DFT results

formula	symmetry	case	theory	remark	result
RuSi	Pm-3m	point defect Al_Si	r²SCAN + defect scattering theory	not checked against measurements; may not be converged with the cell's size	Δρ0/c in the dilute limit 0.702 μΩ cm per at.%
β-Si3N4(0001) with 6.0 NH2 and 6.0 NH per nm²	-	etch step (*N)SiF3 + H2O(g) + H2O(g) → *NH + H2O(g) + SiF3(OH)(g) (H2O breaking the last Si-N back bond, with a second H2O as the proton's relay; once the site has reacted with 2 HF; the site also has a dative bond), 1.50 nm² cell	rev-vdW-DF2//r²SCAN+rVV10	r2SCAN+rVV10 missed its lab check on barriers; a higher saddle may lie on the way; other bonds change too; the reference surface relaxed to a lower form	activation barrier relative to the adsorbed state 0.98 eV; ETS relative to the separated reactants -0.09 eV
vacancy-compensated Zn-doped Pca2₁ Hf0.5Zr0.5O2, Zn on 6.25% of cation sites and vacancies on 3.12% of O sites	-	zero stress, one Hf15Zr15Zn2O62 SQS supercell, best unconstrained minimum-energy path found for switching 32 f.u.	DFT (PBEsol)	not checked against measurements	polarization switching barrier 23.8 meV per formula unit
the gas-phase dissociative ionization e⁻ + TiMeF → TiMe⁺ + F + 2 e⁻	-	-	ωB97M-V//ωB97X-D3(BJ)	not checked against measurements	thermochemical threshold at 0 K 12.65 eV
amorphous SiO2 film surface with an areal OH density of 4.1/nm²	-	reaction O-H* + HfCl4 → O-HfCl3* + HCl at a full inhibitor layer of butyl(dimethylamino)dimethylsilane (bound by SiMe2(nBu)(NMe2) + H* → SiC6H15* + C2H7N; 2.1 per nm²), less one molecule per cell,, cell footprint 1.45 nm²	ωB97M-V//r²SCAN+rVV10	not checked against measurements; one patch of a glass that a learned potential made; the slab has a lower form	apparent activation energy relative to the separated reactants -0.32 eV; activation energy from the adsorbed state 0.70 eV; transition-state destabilization by the inhibitor (positive if raised), inhibited minus uninhibited surface at their respective best sites 0.40 eV; final-state energy with products adsorbed, relative to reactants at infinite separation -0.75 eV; overall reaction energy, separated reactants to separated products -0.42 eV
substitutional B on the Si site at the Si-terminated CoSi2(111)/N-terminated WC-type TaN(0001) coincidence interface	-	area per solute 0.86 nm², supercell with 7:12 surface cells, rotation angle 10.9°, in-plane strains in TaN of -2.2% and -2.2%	r2SCAN meta-GGA	not checked against measurements; an idealized interface, with no sites tried inside the TaN; a lower structure may exist; the clean interface may be only metastable; the solute relaxes over 1 Å off that site	segregation energy at the most stable site, relative to a substitutional site in bulk CoSi2 (negative = favorable segregation) -1.17 eV
cubic diamond (C)	-	point defect O_C, charge -2, atom: O with 2 C at 1.37 Å, part of the defect	PBEsol ΔSCF on r²SCAN geometries	such values missed their lab check	O 1s BE shift referenced to the O_i defect with charge 0 -2.04 eV
1,2,4-triazole adsorbed on bare Mo(110)	-	adsorbed as the whole molecule, 0.89 per square nanometre	r²SCAN+rVV10	-	surface deformation energy 0.24 eV; adsorbate distortion energy 2.26 eV; interaction energy between the deformed adsorbate and the deformed surface -4.89 eV; adsorption energy contribution from nonlocal vdW correlation -0.51 eV